crystal; space group; case; method; remark; result
CoNi3Si4; R3; neutral Ni-on-Si antisite defect (next to 2 Co, 5 Ni and 6 Si), 32-atom supercell; r2SCAN; -; average DOS within approximately ±0.4 eV of the Fermi level 0.338 states/eV per atom
Mg3Ag3Zn2; Immm; (100) surface plane, 6.7 Å slab; r2SCAN; -; average DOS within approximately ±0.2 eV of the Fermi level 0.305 states/eV per atom
SmCuSb2; P4/nmm; -; PBEsol; -; total magnetic moment per atom 1.39 μ_B/atom
KAuSe; Cmcm; Mg dopant on an Au site, 1 out of 8; optB88-vdW; doubtful: it includes the strain energy of another functional's geometry; ΔE_sub -0.16 eV
SrHgPb; P63mc; (11-20) surface plane, 5.0 Å slab; PBEsol; -; calculated band gap 0.17 eV
hexagonal perovskite Ba3LaRu2O9; -; N dopant on an O site (6-fold site), 1 out of 18; HSE06; -; "calculated largest energy gap near the Fermi level 0.852 eV; calculated highest occupied to lowest unoccupied eigenvalue gap 0.852 eV; total magnetic moment per cell 7 μ_B; highest spin magnetic moment among all atomic sites 1.590 μ_B"
Cd2Hg2Zn4Se5S3; Pm; -; PBEsol; doubtful: the gap is so narrow that the bands may be crossed or inverted; calculated band gap 0.07 eV
CuAl2-type Ta2Ni; -; In dopant on a Ni site, 1 out of 8; LDA; doubtful: it includes the strain energy of another functional's geometry; ΔE_sub 2.20 eV
Ti2NbPd9; P4/mmm; -; PBEsol; -; average DOS within approximately ±0.4 eV of the Fermi level 1.176 states/eV per atom
Pd3Au3Cu2; Immm; -; PBEsol; without LO-TO splitting; ω_max(Γ) 224 cm^-1
LaIr4Ge6; I-42m; -; PBEsol; -; formation energy from the elements -0.52 eV per atom
Zr5S2; C2/c; (001) surface plane, 15.9 Å slab; BEEF-vdW; -; average DOS within approximately ±0.2 eV of the Fermi level 0.837 states/eV per atom
Co2NiPtB4; Cm; -; RPA@r²SCAN; -; formation energy from the elements -0.09 eV per atom
Sr6SeTe5; C2/m; Bi dopant on a Te site (site 1 of 3), 1 out of 15; WC; -; "calculated largest energy gap near the Fermi level 1.454 eV; calculated highest occupied to lowest unoccupied eigenvalue gap 0.000 eV"
HgZn4STe4; R3m; -; HSE06; -; calculated min. direct gap 0.701 eV
SrMg8Ir4; I4/mmm; neutral vacant Ir site, 52-atom supercell; HSE06; doubtful: the cell's symmetry or starting geometry may have kept it from a lower structure; average DOS within approximately ±0.4 eV of the Fermi level 0.441 states/eV per atom
HfV2Ga4; I4/mmm; (101) surface plane, 12.0 Å slab; r²SCAN+D3(BJ)-ATM+SOC; -; average DOS within approximately ±0.2 eV of the Fermi level 0.573 states/eV per atom
Sc2HfRu3; P4/mmm; -; PBEsol; -; lowest zone-center optical phonon frequency (negative if imaginary) 78.55 cm^-1
CdHgTe2; I-42d; (110) surface plane, 6.9 Å slab; HISS; -; calculated band gap 2.05 eV
InAlAsSb; P3m1; neutral As-on-In antisite defect, 36-atom supercell; HSE06; -; "calculated largest energy gap near the Fermi level 0.507 eV; calculated highest occupied to lowest unoccupied eigenvalue gap 0.507 eV"
orthorhombic tricopper germanide; -; (100) surface plane, 10.4 Å slab; r2SCAN; -; "average nearest-neighbor distance 2.571 angstrom; separation of the film's two opposite outermost atomic planes 8.630 angstrom; minimum nearest-neighbour distance 2.557 angstrom"
Co2Pt3Ni; P4/mmm; -; PBEsol; -; "average DOS within approximately ±0.4 eV of the Fermi level 1.243 states/eV per atom; spin polarisation near the Fermi level -41.62 %; G_H 121.6 GPa; E_Hill 314.6 GPa; elastic stiffness constant C11 480.0 GPa; elastic stiffness constant C12 121.9 GPa"
Sr2CoCuP2; P-6m2; -; PBEsol; -; bulk modulus 79 GPa
Mg2CuInSe4; Cm; -; HSEsol; -; "calculated largest energy gap near the Fermi level 0.984 eV; calculated highest occupied to lowest unoccupied eigenvalue gap 0.984 eV"